At the HSE06 ΔSCF on r2SCAN+rVV10 geometries level, a C atom (in CH3Cl2Si; bonded to 3 H and Si) of reacted SiMeCl3 (split into CH3Cl2Si (on Si) and Cl (on Si)) on clean (100) surface of silicon with p(2×2) ordering of buckled dimers (adsorbate coverage of 0.85 per nm²) (remark: not checked against measurements; other products may be lower) shows a core-level C 1s binding-energy shift (relative to C bonded to 3 H and Si in gaseous SiMeCl3) of -1.49 eV.

According to optB88-vdW//rev-vdW-DF2, hydrogen loss from adsorbed CH₂NH (CH₂NH* → CH₂N* + H*) on the Ni/Si-terminated NiSi(010) slab with bulk axes b < a < c (remark: not checked against measurements) has a reaction energy (each species adsorbed separately) of 0.46 eV.

At the scalar-relativistic r2SCAN level, a free pair of neutral magnesium and sulfur atoms (lowest state found, impact parameter b = 0, vs. Ecm) (remark: not checked against measurements) shows a distance of closest approach (at 1 eV) of 1.664 Å, a distance of closest approach (at 3 eV) of 1.579 Å, a distance of closest approach (at 10 eV) of 1.397 Å, a distance of closest approach (at 30 eV) of 1.135 Å, a distance of closest approach (at 100 eV) of 0.824 Å and a distance of closest approach (at 300 eV) of 0.601 Å.

According to PBEsol on r2SCAN+rVV10 geometries, TiO₂:Be (rutile, 1 Be_Ti + 1 V_O in 16 f.u.) (lowest-energy configuration found, relaxed to zero stress, space group P1, parent rutile axes with a ≤ b) (remark: not checked against measurements; the rutile cell is partly reconstructed; the rutile cell can't hold a distortion that may lower it) has a mean Born effective charge of O along a of -2.82 e, a mean Born effective charge of O along b of -2.85 e and a mean Born effective charge of O along c of -3.47 e.

According to r2SCAN+rVV10//rev-vdW-DF2, dissociation of adsorbed cyclo[CH₂CH₂CH₂CH₂CH₂CH₂] into cyclo[CH₂CH₂CH₂CH₂CH₂CH]* and H* on Mo(111) (remark: the same calculation in rev-vdW-DF2 missed its lab check) has an activation barrier from the adsorbed reactant of 0.59 eV and an energy of the transition state relative to the gas-phase reactant of -0.16 eV.

According to r²SCAN, a vacancy of B next to interstitial H in h-BN [P63/mmc] (at the measured lattice, charge 0, Cs symmetry, local vibrational mode: the only one, mainly a stretch of N-H) has a harmonic wavenumber of 3323 cm-1, a harmonic wavenumber (D in place of the defect's H) of 2433 cm-1 and a harmonic wavenumber (¹⁵N in place of ¹⁴N at an N 1.02 Å from the defect's H) of 3315 cm-1.

According to r2SCAN + one-dimensional multiphonon theory with HSE06 coupling, a Nb-on-Ga substitution in CuAu-I ordered In₀.₅Ga₀.₅As [#115] (total magnetization (μB): 1 for q = +1, 2 for q = 0) (remark: other routes probably dominate; such values missed their lab check badly, and real capture can be far faster) has a direct multiphonon capture cross-section at 300 K (electron capture at charge +1) of 1.8e-22 cm².

According to r2SCAN+rVV10, a surface O atom (bonded to H and 2 Ir; 0.4 Å above the adsorbate-free surface's top heavy atom) beside the adsorbed product of the step Ru(EtCp)2 → C14H17Ru* + H* (Ru(EtCp)2 dissociates at a C-H bond of an ethyl's CH3) on Ir(111), with a quarter layer of O in fcc hollows (2×2) (coverage 0.98 per nm²) (remark: the product may have lower forms) has a bond length O-H of 0.97 Å, a shortest bond length O-Ir of 2.14 Å and a longest bond length O-Ir of 2.15 Å.

According to r2SCAN + transition-state theory, O vacancy in amorphous In–Ga–Zn–O with a cation ratio In:Ga:Zn of 2:3:1 (sample #4, 174 atoms) (remark: a learned potential made the glass; not checked against measurements; corrected for the glass's own relaxation) has a log10 of the defect's diffusivity in cm²/s (charge +2, at 100 °C) of -18.8, a log10 of the defect's diffusivity in cm²/s (charge +2, at 200 °C) of -14.9, a log10 of the defect's diffusivity in cm²/s (charge +2, at 300 °C) of -12.4 and a log10 of the defect's diffusivity in cm²/s (charge +2, at 400 °C) of -10.7.

According to r²SCAN, trigonal silicon dioxide (SiO₂) [#152] (alpha-quartz form, loaded perpendicular to (0001), transverse cell dimensions held constant) has a longitudinal modulus (at small strain) of 107 GPa.

At the r2SCAN-D4//ωB97X-D3(BJ) level, the gas-phase dissociative electron attachment e⁻ + HfCp(NH2)2 → HfCp(NH2)⁻ + NH2 (remark: not checked against measurements) shows a thermochemical threshold energy at 0 K of 4.10 eV.

At the transition-state theory on ωB97M(2)//PBE0-D3(BJ) level, the gas-phase reaction Sb(vinyl)3 → SbH(vinyl)2 + C2H2 (remark: not checked against measurements) shows a log10 of the high-pressure rate constant in s⁻¹ (200 °C) of -21.0, a log10 of the high-pressure rate constant in s⁻¹ (300 °C) of -14.9 and a log10 of the high-pressure rate constant in s⁻¹ (400 °C) of -10.5.